Crystal, Symmetry, System, Method, Remark, Result
gaseous SnMe2(vinyl)⁺, -, "singlet, cation of: dimethyl(vinyl)tin", ωB97X-D3(BJ), -, length of the shortest bond between central Sn and ligand C 2.069 Å; longest Sn–C distance from the central atom to a ligand 2.099 Å; smallest ∠(C–Sn–C) 118 degrees; max. bond angle C-Sn-C 121 degrees
non-polar orthorhombic (Pbcn) ZrO2 with Mo on 12.5% of the cation sites and compensating vacancies on 6.25% of the cation sites, -, "stress-free, one quasi-random Zr26Mo4O64 cell", r2SCAN meta-GGA, not checked against measurements, minimum pseudocubic lattice parameter 5.027 Å; intermediate pseudo-cubic cell parameter 5.118 Å; longest pseudocubic lattice parameter 5.464 Å
gaseous c-C4HF7⁺, -, "doublet, rearranged, cation of: heptafluorocyclobutane", ωB97X-D3(BJ), -, d_min(C–F) 1.274 Å; shortest C-C distance 1.543 Å; d_min(C–H) 1.096 Å
ligand dissociation step Ru[C(CH2)3](CO)₃(ad) → Ru(CO)₃(ad) + C(CH2)3(ad) at the (10-15) face of Ru, -, tmm: trimethylenemethane, r2SCAN+rVV10//rev-vdW-DF2, the same calculation in rev-vdW-DF2 missed its lab check; an earlier saddle may be higher; it probably has a faster way to split; no saddle was found on the path, "activation energy along the proposed path, from the adsorbed reactant 0.26 eV; apparent activation energy along the proposed path, relative to the reactant in the gas phase -5.17 eV"
amorphous SiO₂ with 4.1 OH groups/nm², -, "Al atom (bonded to 3 N, and to O of the surface) of intact adsorbed Al(NMe2)3, adsorbed at an areal density of 0.69/nm²", r2SCAN+rVV10, "one small patch, and a learned potential made the glass; the surface is metastable, as it has a lower form; at best metastable, as a reacted form is lower", smallest bonded Al–N distance 1.79 Å; largest bond length d(Al–N) 1.91 Å; adsorbate–surface Al–O bond length 1.87 Å; height relative to the topmost heavy atom of the surface before adsorption 0.2 Å
HI on Mo(111), -, -, detailed balance with unit sticking on rev-vdW-DF2, this method missed its lab check on binding energies, log10(k_d/s⁻¹) for desorption at 200 °C 6.8; log10(k_d/s⁻¹) for desorption at 300 °C 8.2; log10(k_d/s⁻¹) for desorption at 400 °C 9.1
splitting of chemisorbed CHCHCH into adsorbed CHCHC and a hydrogen adatom on Si-terminated WSi₂(112) with the tetragonal structure, -, -, harmonic transition-state theory on r2SCAN+rVV10//rev-vdW-DF2, the same calculation in rev-vdW-DF2 missed its lab check on barriers, log10 of the rate constant of the forward reaction in s⁻¹ at 200 °C 4.7; log10 of the rate constant of the forward reaction in s⁻¹ at 300 °C 6.2; log10 of the rate constant of the forward reaction in s⁻¹ at 400 °C 7.2; log10 of the backward rate constant in site⁻¹ s⁻¹ at 300 °C and unit coverages 0.8
reaction Mo((CH3)3CN)2(N(CH3)2)2* → Mo(CH3C(CH2)(CH3)N)((CH3)3CN)(N(CH3)2)2* + H* on Si-terminated Mo3Si(110), -, -, harmonic transition-state theory on RPBE//rev-vdW-DF2, -, log10 of the backward rate constant in site⁻¹ s⁻¹ at 300 °C and unit coverages 3.1; log10 of the reaction probability per incident gas molecule at 300 °C -26.7
SiBr₃Cl on Si-terminated hexagonal MoSi₂(10-11), -, -, optB88-vdW//rev-vdW-DF2, the same calculation in rev-vdW-DF2 missed its lab check, "binding energy to the surface (negative if bound) -0.65 eV; energy of formation from HCl(g), SiH₄(g), HBr(g) and H₂(g) -3.77 eV"
Li4Ba3Bi4, Immm, "r2SCAN structure, axes a < b < c", PBEsol + Boltzmann transport with a constant mean free path, "not checked against measurements; without dispersion, so weakly bound layers or chains may lie too far apart", "relative resistivity change in a transverse magnetic field (orbital effect, averaged over three axes, B times mean free path of 100 T nm) 4.3 %; relative resistivity change in a transverse magnetic field (orbital effect, averaged over three axes, B times mean free path of 1000 T nm) 130 %; three-axis-averaged longitudinal orbital magnetoresistance at Bλ = 100 T·nm 1.1 %; three-axis-averaged longitudinal orbital magnetoresistance at Bλ = 1000 T·nm 9.8 %"
short-circuited Ru(0001)/Pca2_1-Hf₀.₅Zr₀.₅O₂(001)/Ru(0001) heterostructure, -, "8 cation planes thick, ordered alloy, hcp Ru strained to fit the film, abrupt single-domain model, polarization counted from cubic fluorite, at the interface that the polarization points away from", r2SCAN+rVV10, not checked against measurements; the electrode is strained by up to 5.9%, surface density of contacts between the film's O and the electrode's Ru 12.6 per nm²; shortest O(film)–Ru(electrode) distance 2.01 Å; average O(film)–Ru(electrode) bond length 2.13 Å; surface density of contacts between the film's Zr and the electrode's Ru 11.4 per nm²; shortest Zr(film)–Ru(electrode) distance 3.07 Å; average Zr(film)–Ru(electrode) bond length 3.46 Å
4H-SiC, -, Coᵢ, DD-RSH-CAM, -, minimum Co–C interatomic distance in charge state +2 2.06 Å; minimum Co–Si interatomic distance in charge state +1 2.13 Å; minimum Co–C interatomic distance in charge state -1 1.99 Å
clean W(110), -, "reaction MoOCl4 → MoOCl3* + Cl* (dissociative adsorption), lateral cell area of 1.13 nm²", rev-vdW-DF2//r2SCAN+rVV10, not checked against measurements, "reaction energy ΔE, separated reactants → product -6.26 eV"
"antipolar orthorhombic (Pbca) HfO₂ doped with 3.12 cat.% Ca, charge-compensated by oxygen vacancies on 1.56% of the O sites", -, "relaxed lattice parameters and positions (zero stress), one Hf₃₁CaO₆₃ SQS, no configurational averaging", r2SCAN+rVV10, -, Ca effective coordination number 6.0; average bond distance of Ca to its bonded neighbors 2.299 Å; Hf effective coordination number 6.7; average bond distance of Hf to its bonded neighbors 2.130 Å; O effective coordination number 3.4; average bond distance of O to its bonded neighbors 2.131 Å
hydroxyl-covered (0001) plane of α-phase Al₂O₃ with 15.3 × 10¹⁴ bridging OH groups per cm², -, "ordered monolayer of the silanetriol C12H25F3O3Si (O-H* + R-Si(OH)3 → O-Si(OH)2R* + H2O, R = 12,12,12-trifluorododecyl), coverage 3.41 molecules nm⁻², 2 per surface cell", BEEF-vdW on rev-vdW-DF2 geometries, not checked against measurements; the silanes aren't cross-linked, "per-molecule reaction energy ΔE_r (from the uncoated surface and gaseous reactant, ΔE_r < 0 favorable) -0.78 eV"
clean Si(001)-2×1, -, "band of the bend of SiH bonded to C and two Si (mixed with the skeletal bend at C bonded to four Si; C-Si stretch of SiH2 bonded to C and Si; the highest in wavenumber of 3 such; one mode per cell) at the reacting site after the step Si2H6(g) → Si2H5* + H* (at the two atoms of one dimer (bare Si and bare C)), 2.4 nm² cell", r2SCAN+rVV10, the product may have lower forms, contrib. of named motion to band 36 %